When Mn2SSe [No. 166] (biaxial ε_∥ = +1.5%, (0001) plane) is calculated with DFT (PBEsol), the a-axis lattice constant is 3.713 angstrom, the c is 17.45 angstrom, the density is 5.283 g cm⁻³, the average nearest-neighbor distance ⟨d_NN⟩ is 2.553 angstrom, the shortest Mn–X distance (X in the first shell) is 2.512 angstrom and the largest Mn–ligand distance in the first coordination shell is 2.674 angstrom.
When a two-dimensional (2D) nanosheet of W2SSe3 is calculated with r2SCAN meta-GGA, the a-axis lattice constant is 3.282 angstrom, the cell parameter along the b axis is 5.680 angstrom, the average nearest-neighbor distance ⟨d_NN⟩ is 2.472 angstrom, the z_max − z_min of the atomic positions is 3.379 angstrom, the shortest S–X distance (X in the first shell) is 2.407 angstrom and the largest S–ligand distance in the first coordination shell is 2.416 angstrom.